Simulation summary

crystal, symmetry, case, functional, remark, result
Pd-Al compound Pd2Al, P63/mmc, -, SCAN+rVV10, -, volume 14 Å³/atom
BaScSiF, P4/nmm, -, r2SCAN, -, density 3.785 g cm⁻³; avg. NN distance r_NN 2.697 Å; lattice parameter a 4.648 Å; lattice parameter c 9.317 Å; avg. NN distance at the Sc site (4 neighbors) 2.711 Å
Ta-Cu-Ga compound TaCuGa2, P4/mmm, -, PBEsol, -, enthalpy of formation -0.2 eV per atom
HoSCl, Pmmn, +0.75% uniaxial strain along [001], HSE06+D3(BJ), -, magnetic moment per atom 1.3 Bohr magnetons per atom
ZnSb2, P-3m1, -, r2SCAN, -, density 6.933 g cm⁻³; avg. NN distance r_NN 2.851 Å; lattice parameter a 4.106 Å; lattice parameter c 5.067 Å; avg. NN distance at the Zn site (6 neighbors) 2.851 Å
Nb-Cu-Al compound NbCuAl, Imma, -, r2SCAN, -, enthalpy of formation -0.4 eV per atom
orthorhombic MnCoSi, Pnma, -2% axial strain in the [010] direction, r2SCAN, -, magnetic moment per atom 1.3 Bohr magnetons per atom
Nb-Co-Cu compound Nb2CoCu, I4/mmm, -3% axial strain in the [110] direction, HSE06, -, density of states N(E) averaged over approximately E_F ± 0.2 eV 0.670 states/eV per atom; strain energy 11.95 meV/atom; applied uniaxial stress (σ > 0 for tension) -9.197 GPa
CuSbAs2, I-42d, +3% biaxial strain in the (001) plane, PBEsol, -, density of states N(E) averaged over approximately E_F ± 0.2 eV 0.188 states/eV per atom; strain energy 10.44 meV/atom; avg. in-plane stress (+ = tension) 2.292 GPa
CrTi3C2N2, P3m1, -, PBEsol, -, density of states N(E) averaged over approximately E_F ± 0.2 eV 0.526 states/eV per atom; polycrystalline shear modulus in the Voigt-Reuss-Hill approximation 141.6 GPa; VRH-averaged elastic modulus E 363.3 GPa; C11 483.0 GPa; C12 138.0 GPa; C13 157.0 GPa
Sc5Hf3As8, R-3m, -, N12, doubtful: it includes the strain energy of another functional's geometry, enthalpy of formation -1.2 eV per atom
Ta8Co, I4/mmm, -1% biaxial strain in the (001) plane, SevenNet-l3i5 (machine-learned potential), -, strain energy 2.038 meV/atom; avg. in-plane stress (+ = tension) -1.862 GPa
silver indium gallium oxide Ag2InGaO4, P312, -, r2SCAN, -, density 7.215 g cm⁻³; avg. NN distance r_NN 2.052 Å; lattice parameter a 5.435 Å; lattice parameter c 12.53 Å
Co-Ni-Ag-Cu compound CoNiAgCu, Pmm2, -0.5% axial strain in the [001] direction, r2SCAN, -, applied uniaxial stress (σ > 0 for tension) -0.818 GPa
yttrium tungsten oxide Y6WO12, R-3, pressure: 12 GPa, PBEsol, -, median optical excitation energy 8.715 eV
Pd-Au-In compound Pd2AuIn, P4/mmm, -, PBEsol, without LO-TO splitting, highest phonon wavenumber at q = 0 (without LO–TO splitting) 187 cm⁻¹